freestanding (010)-oriented film of θ-phase Al2O3 (C2/m, 10 cation layers thick), indexed on a 11.8 × 2.9 × 5.6 Å cell, with 6 H2O taken up on each face per 64 Å² cell by PBEsol on r2SCAN+rVV10 geometries (remark: not checked against measurements) => energy relative to the bulk α (corundum, R-3c) phase and free H2O at 0 K 13.2 meV per cation, energy of the crystal that it was cut from relative to the bulk α (corundum, R-3c) phase 94.7 meV per cation